[GGA-PBEsol] cubic Cu₄AuY [F4̄3m]: density = 10.38 g/cm³, mean distance to the nearest neighbour = 2.612 Å, lattice constant a = 7.018 Å, mean distance from the Y site to its 16 nearest neighbours = 2.943 Å